Calculated properties

Compound, System, Method, Remark, "Change in transition-state energy from the clean surface, with both energies relative to the gas [eV]"
the reaction IrF6* → IrF5* + F* on Ir(211) precovered with 3.7 Al per nm², 1.09 nm² cell, optB88-vdW//rev-vdW-DF2, the same calculation in rev-vdW-DF2 missed its lab check on clean surfaces' barriers; the surface itself rearranges; the clean surface was searched harder than the layer; the clean surface's value is doubtful; it binds differently on the clean surface, -2.81
the reaction TaI5* → TaI4* + I* on Si-terminated TaSi2(10-12) precovered with 3.9 N(CH3)2 per nm², 1.53 nm² cell, RPBE//rev-vdW-DF2, the surface itself rearranges; the clean surface was searched harder than the layer; it binds differently on the clean surface; the clean surface's value is doubtful, 2.25
the reaction Rh(CH2CHCH2)(CO)2* → Rh(CH2CHCH)(CO)2* + H* on Rh(211) precovered with 7.5 O per nm², 1.07 nm² cell, optB88-vdW//rev-vdW-DF2, "the same calculation in rev-vdW-DF2 missed its lab check on clean surfaces' barriers; the layer rearranges into a higher form than its reference, and a lower one may exist; it binds differently on the clean surface", 2.10
CH₃OH* → CH₃O* + H* on Ru(101̄5) precovered with 1.2 dmbd nm⁻², "1.69 nm² cell, dmbd: 2,3-dimethylbutadiene", optB88-vdW//rev-vdW-DF2, the same calculation in rev-vdW-DF2 missed its lab check on clean surfaces' barriers; the clean surface's cell may differ in width, 0.06
bond cleavage in WBr₅* forming WBr₄* + Br* on Si-terminated tetragonal WSi₂(112) after preadsorption of 5.6 Br atoms nm⁻², simulation cell of 1.24 nm² in the surface plane, RPBE//rev-vdW-DF2, the layer has a lower arrangement that the search missed; the surface itself rearranges; the layer rearranges into a lower form than its reference; it binds differently on the clean surface, 6.00
reaction CoCp(CO)2* → Co(CO)2* + (Cp)* on Si-terminated CoSi2(111) precovered with 3.4 (Cp) per nm², simulation cell of 1.49 nm² in the surface plane, optB88-vdW//rev-vdW-DF2, "the same calculation in rev-vdW-DF2 missed its lab check on clean surfaces' barriers; the barrier may be far too high, as the path may not begin at the reactant's lowest pose; the layer rearranges into a higher form than its reference, and a lower one may exist; the search may have missed a lower arrangement of the layer; DFT didn't follow the whole path; it binds differently on the clean surface; the clean surface's value is doubtful", 1.55
dissociation step N₂H₄(ad) → 2 NH₂(ad) on Mo(110) initially covered with 2.3 × 10¹⁴ acac per cm², "1.75 nm² cell, acac: acetylacetonate", RPBE//rev-vdW-DF2, the layer has a lower arrangement that the search missed; the clean surface's cell may differ in width, 0.48
the reaction NiCp(NO)* → Ni(NO)* + (Cp)* on Al/Ni-terminated NiAl(110) precovered with 12.8 Al per nm², 0.94 nm² cell, RPBE//rev-vdW-DF2, the surface itself rearranges; the clean surface was searched harder than the layer; it binds differently on the clean surface; the top lies below the separated reactants or products, -3.21
elementary step MoCl₄(ads) + Si(ads) → MoCl₃(ads) + SiCl(ads) on Si-terminated tetragonal MoSi₂(112) at a precoverage of 16.9 Si nm⁻², simulation cell of 1.24 nm² in the surface plane, r²SCAN+rVV10//rev-vdW-DF2, the same calculation in rev-vdW-DF2 missed its lab check on clean surfaces' barriers; the layer has a lower arrangement that the search missed; the surface itself rearranges; the layer rearranges into a lower form than its reference; the clean surface's value is doubtful, -0.57
reaction Al(CH3)2Cl* → Al(CH3)2* + Cl* on Al-terminated θ-CuAl2(001) precovered with 2.2 dmap per nm², "1.83 nm² cell, dmap: 1-dimethylamino-2-propoxide", rev-vdW-DF2, this method missed its lab check on clean surfaces' barriers; the surface itself rearranges; getting through the layer probably has a higher barrier; it binds differently on the clean surface; the clean surface's cell may differ in width, 0.02
reaction Ni(CH2CHCH2)(Cp)* → Ni(CH2CCH2)(Cp)* + H* on Si-terminated NiSi2(111) precovered with 5.2 CH2CHCH2 per nm², simulation cell of 1.15 nm² in the surface plane, rev-vdW-DF2, "this method missed its lab check on clean surfaces' barriers; the layer has a lower arrangement that the search missed; the surface itself rearranges; counts from the reactant's rearranged layer; the top may be too high, as its layer is in a higher form than the reactant's; the search may have missed a lower arrangement of the layer; it binds differently on the clean surface; the clean surface's value is doubtful", 2.61
reaction Ru(chd)(CO)3* → Ru(CO)3* + chd* on Al-terminated RuAl(100) precovered with 6.2 CH3 per nm², "1.61 nm² cell, chd: 1,3-cyclohexadiene", rev-vdW-DF2, this method missed its lab check on clean surfaces' barriers; the clean surface's value is doubtful; DFT didn't follow the whole path; it binds differently on the clean surface, 0.77
the reaction NbCl5* → NbCl4* + Cl* on Si-terminated NbSi2(10-12) precovered with 16.9 Nb per nm², 1.53 nm² cell, rev-vdW-DF2, "this method missed its lab check on clean surfaces' barriers; the surface itself rearranges; counts from the reactant's rearranged layer; the top may be too high, as its layer is in a higher form than the reactant's; the layer is metastable; only an estimate, as no saddle converged; the clean surface's value is doubtful", -4.53
Ru(CO)₄* → Ru(CO)₃* + CO* step on a mixed Ru/Si-terminated CsCl-type RuSi(110) slab carrying 14.4 extra Si atoms per nm², simulation cell of 0.97 nm² in the surface plane, rev-vdW-DF2, this method missed its lab check on clean surfaces' barriers; the clean surface's value is doubtful, 1.23
reaction Si2H6* → 2 SiH3* on Co/Si-terminated CoSi(100) precovered with 1.3 iPr-amd per nm², "1.56 nm² cell, iPr-amd: N,N'-diisopropylacetamidinate", RPBE//rev-vdW-DF2, "the barrier may be too high, as the path starts above the reactants' lowest state; the clean surface's cell may differ in width", 1.14
surface reaction SiH₃CH₃* → CH₃* + SiH₃* over Si-terminated C54-phase TiSi₂(111) pre-covered by 5.9 I atoms per square nanometre, simulation cell of 1.36 nm² in the surface plane, RPBE//rev-vdW-DF2, the layer has a lower arrangement that the search missed; DFT didn't follow the whole path; it binds differently on the clean surface, 1.60
the reaction Ni(dmap)2* → Ni(dmap)* + dmap* on Ni/Si-terminated NiSi(111) precovered with 3.9 CH3 per nm², "1.54 nm² cell, dmap: 1-dimethylamino-2-propoxide", optB88-vdW//rev-vdW-DF2, "the same calculation in rev-vdW-DF2 missed its lab check on clean surfaces' barriers; the barrier may be far too high, as the path may not begin at the reactant's lowest pose; the saddle has no imaginary mode on a rigid slab; the layer rearranges into a higher form than its reference, and a lower one may exist; the clean surface was searched harder than the layer; DFT didn't follow the whole path", 3.79
the reaction Pt(CH3)3(Cp)* → Pt(CH3)3* + (Cp)* on Si-terminated PtSi(011) (axes b < a < c) precovered with 3.8 CH3 per nm², 1.58 nm² cell, RPBE//rev-vdW-DF2, "the barrier may be too high, as the path starts above the reactants' lowest state; the saddle has no imaginary mode on a rigid slab; the clean surface's value is doubtful; it binds differently on the clean surface; further bonds break past the saddle", 0.82
reaction AlH3(N(CH3)3)* → AlH2(N(CH3)3)* + H* on Al/Ir-terminated IrAl(110) precovered with 15.6 Ir per nm², simulation cell of 1.02 nm² in the surface plane, RPBE//rev-vdW-DF2, the clean surface's value is doubtful, -0.26
reaction Ti(N(CH3)2)2Cl2* → Ti(N(CH3)2)Cl2* + N(CH3)2* on Al-terminated Al3Ti(110) precovered with 8.6 Cl per nm², simulation cell of 1.4 nm² in the surface plane, r²SCAN+rVV10//rev-vdW-DF2, "the same calculation in rev-vdW-DF2 missed its lab check on clean surfaces' barriers; the surface itself rearranges; may include the slab's own magnetism; the program warned about an electronic state; may include a further rebuilding of the surface; the layer is metastable; only an estimate, as no saddle converged; it binds differently on the clean surface", 4.24